Calculated properties

Pd2Te (space group Pnma)
functional: DFT (r2SCAN)
density: 9.89 g/cm³
ΔE vs. competing phases: 30 meV per atom
cohesion energy: 3.80 eV/atom
density of states at the Fermi level: 0.49 per eV per atom

Bi16Ni7VO48 (space group C2/m)
functional: r²SCAN+U
volume per atom: 13 Å3/atom

Au2CaSi (space group #14), (011) surface plane
functional: DFT (r2SCAN)
surface energy: 0.8 J/m2

Sb4Se8Si (space group #216)
functional: r²SCAN+rVV10
ΔE for the lowest-energy site swap of two unlike atoms: 1.08 eV

Be7Cd8Ge16P32Sn (space group #82)
functional: r²SCANh
volume per atom: 20 Å3/atom

Zr6NiSb2 (space group P-62m)
functional: DFT (r2SCAN)
shear modulus: 67 GPa
E: 170 GPa

AsAu3Sr2 (space group #69)
functional: DFT (r2SCAN)
heat of formation: -0.9 eV/atom

CuHfSi4Zr (space group #63), (061) surface plane
functional: the study of adsorption in BEEF-vdW (on RPBE's structures)
BEEF-vdW ensemble uncertainty in the H adsorption energy: 0.06 eV

monoclinic LuAM
functional: hybrid DFT (HSE06)
calculated energy band gap: 5.8 eV

Ba8Nb7O28W (space group #1)
functional: DFT (r2SCAN)
remark: the magnetic order is undecided
largest atom-resolved magnetic moment: 0.24 Bohr magnetons
μ0M: 0.01 T

BeGa2S4 (space group #121)
functional: hybrid DFT (HSE06)
HSE06 hole complexity factor: 1.2
HSE06 hole effective mass along the lightest direction: 1.15 m₀
HSE06 hole effective mass along the heaviest direction: 1.15 m₀
smallest HSE06-calculated vertical energy distance from the hole band to the next band near the VB edge: 0.04 eV
assured Nv*K* for holes (HSE06): 1.2
assured hole DOS mass mdh calculated with the HSE06 hybrid functional: 1.33 m₀

ScTaGe (space group I4/mmm), neutral Ta vacancy, Ta-rich
functional: DFT (r2SCAN)
formation enthalpy: 1.9 eV

potassium neodymium tungstate (KNdW2O8) (space group #12)
functional: DFT (r2SCAN)
density: 6.73 g/cm³
ΔE vs. competing phases: -34 meV per atom

Sr3Ge2O7 (space group P21/m), (011) surface
functional: r²SCAN+rVV10
remark: perhaps lowered by a distortion
surface energy: 0.6 J/m2

N4Ti5Zr (space group #12), neutral vacant N site
functional: DFT (r2SCAN)
vacancy-induced Δμ_tot: 0.00 Bohr magnetons

BiSbTeSe2 (space group R3m), (0001) surface
functional: r²SCAN+rVV10
surface energy: 0.2 J/m2

CdMg3Te4 (space group #215)
functional: r²SCAN+rVV10
density: 4.29 g/cm³
ΔE vs. competing phases: 2 meV per atom
cohesion energy: 3.00 eV/atom

AgInTeSe (space group I212121)
functional: r²SCAN with spin-orbit coupling
split-off energy Δ0 at the VBM in r²SCAN: 0.449 eV
valence-band-edge spin splitting calculated with r²SCAN: 13 meV
coefficient of the k-linear term in the valence-band-edge spin splitting calculated with r2SCAN: 0.24 eV Å
r2SCAN Rashba fraction of the VBM spin texture: 0.00 %
single-axis spin fraction at the valence band edge in r²SCAN: 99 %

BiKO2 (space group #15), (010) surface plane
functional: DD-RSH-CAM, as a correction to r²SCAN+rVV10
ionisation energy (DD-RSH-CAM): 4.85 eV
E_vac − E_CBM (DD-RSH-CAM): 1.31 eV

InScTe3 (space group #36)
functional: hybrid DFT (HSE06)
volume per atom: 35 Å3/atom

calcium titanate-type magnesium aluminum oxide
functional: DFT (r2SCAN)
heat of formation: -3.2 eV/atom
experiment: MgAl2O4 (spinel, Fd-3m): formation enthalpy -553.1 kcal/mol (298.15 K, equilibrium)

ZrFe2Si2 (space group I4/mmm), (001) surface
functional: DFT (r2SCAN)
remark: on the Zr side of (001), next to Zr
dissociation barrier of adsorbed H2 (r2SCAN): 0.37 eV
ΔE‡_diss from H2(g) (r²SCAN): 0.049 eV
H2 dissociated-state energy with the fragments next to each other (r2SCAN meta-GGA): -0.69 eV
ETS for H2 dissociation in r2SCAN: 0.05 eV

Li5MgPb3 (space group #156)
functional: DFT (r2SCAN)
B0: 29 GPa

orthorhombic distrontium silicide
functional: an optimally tuned hybrid (PBE-based)
tuned percentage of short-range HF exchange: 11.7 %
Wannier function spread (tuning orbital): 5.26 Å²

F44Pa4Sr7Ti (space group #1)
functional: hybrid DFT (HSE06)
calculated energy band gap: 3.0 eV

BiSc3Te2 (space group #71)
functional: r²SCAN+rVV10
B0: 68 GPa

CdPtSr (space group #62)
functional: r²SCAN+rVV10
B0: 71 GPa

GeLuRh (space group #62), (101) surface plane
functional: r²SCAN+rVV10
surface energy: 1.6 J/m2

B6HfO18Sr6Zn (space group #148)
functional: hybrid DFT (HSE06)
calculated energy band gap: 6.5 eV

Ag4CuIr3(SO4)8 (space group P-1)
functional: DFT (r2SCAN)
B0: 51 GPa

strontium peroxide (SrO2) (space group #15)
functional: hybrid DFT (HSE06)
calculated direct band gap: 5.50 eV

Ca2Al3Ge (space group R-3m), (02-21) surface
functional: DFT (r2SCAN)
surface energy: 0.9 J/m2